Simulation summary

formula	space group	theory	B0 [GPa]
Ag2Zn8Ga	C2/m	PET-OMAD-S (machine-learned potential)	88
Ca6SnSiO2	Fm-3m	SevenNet-l3i5 (machine-learned potential)	62
Sc6Ru5Ag	Immm	SevenNet-0 (machine-learned potential)	141
Ir2Rh3	P2_1/m	DFT (PBEsol)	333
Hg4Po3Te	Pm-3m	DFT (PBEsol)	56
Ta11W	Cmmm	DFT (PBEsol)	215
Nb4SiBi2	I4/mcm	DFT (PBEsol)	126
SrMg2In6	Immm	MACE-MPA-0 (machine-learned potential)	33
TiNb3	Fm-3m	MACE-MPA-0 (machine-learned potential)	133
CdSbP	C2	DFT (PBEsol)	40
Ca3La4	I4/mmm	MACE-MPA-0 (machine-learned potential)	23
TaPt14Cu	P4/mmm	PET-OMat-S (machine-learned potential)	239
SrCa8Pd6	R-3	DFT (PBEsol)	44
Pt2Au3Ag2	C2/m	EAM (force field)	162
CsRb3Pd2Se4	Cm	SevenNet-l3i5+D3(BJ) (machine-learned potential)	29
Pd5Sn	C2/m	DFT (PBEsol)	189